orthorhombic Y3Au3Ag3Al2Ga [Imm2]; vdW-DF-cx; density of states within about 0.4 eV of the Fermi level: 0.378 states/eV per atom